According to r2SCAN+rVV10, CdC6O4N2H2 (P21/c) has a shear modulus of 11 GPa and an E-modulus of 29 GPa.